Computed values

- rock-salt SrO (Fm-3m), +2.4% shear strain between [001] and [110]: PBEsol lowest Γ-point phonon frequency excluding acoustic modes (imaginary reported as negative) 204.7 cm^-1
- Ca2Pd2In (#71): PBEsol lowest Γ-point phonon frequency excluding acoustic modes (imaginary reported as negative) 72.49 cm^-1, λ_e-ph 0.279, mean free path l_e of conduction electrons at 300 K 10.70 nm